{"formula": "monoclinic ZrO₂", "case": "point defect Cᵢ, charge +4, atom: Zr with 7 O at 2.00 to 2.54 Å and 1 C at 2.76 Å, 2.8 Å from the defect", "xc": "HSE06 ΔSCF on r2SCAN geometries", "remark": "such values missed their lab check, which had only other elements", "Zr 3d binding energy shift with respect to the pristine bulk [eV]": 1.05}
{"formula": "a-SiO₂ (4.1 OH/nm²)", "case": "etch step (*O)SiF3 + H2S(g) → *OH + SiF3(SH)(g) (H2S breaking the last Si-O back bond; once the site has reacted with 2 HF), Si site, reactant r(Si-F) = 1.56, 1.57, 1.57 Å and r(Si-O) = 1.60 Å, rupture of the 1.60 Å bond, A_cell = 1.45 nm²", "xc": "rev-vdW-DF2//r2SCAN+rVV10", "remark": "r2SCAN+rVV10 missed its lab check on barriers; one patch of a glass that a learned potential made; one site of one small amorphous model; the surface is metastable, as it has a lower form", "ΔE‡ relative to the adsorbed reactants [eV]": 1.42, "TS energy relative to isolated reactants [eV]": 1.00, "ΔE‡_rev (adsorbed products → TS) [eV]": 0.67}
{"formula": "otherwise H-passivated Si(001)-2×1 surface", "case": "reaction SiCl3* + H* → SiCl2* + HCl(g) (elimination from an adsorbed fragment; the group's Cl leaves with the other site's H) at neighbouring atoms of two dimers in one row (Si-SiCl3 and Si-H), lateral cell area of 2.36 nm²", "xc": "r2SCAN+rVV10", "remark": "the path's product lies well above the lowest", "ΔE_ZPE of the reaction, with the products at infinite separation [eV]": -0.09}
{"formula": "β-Si₃N₄(0001) bearing 6.0 NH₂ groups and 6.0 NH groups per nm²", "case": "reaction N-H* + Si2Cl6 → N-SiCl3* + SiHCl3 (first ligand exchange; SiCl3 = trichlorosilyl), lateral cell area of 1.50 nm²", "xc": "rev-vdW-DF2//r2SCAN+rVV10", "remark": "r2SCAN+rVV10 missed its lab check on barriers; a higher saddle may lie on the way; other bonds change too", "forward reaction barrier from the adsorbed state [eV]": 1.23, "ΔE‡_overall, largest rise from any state to a subsequent one, desorption step included [eV]": 1.23}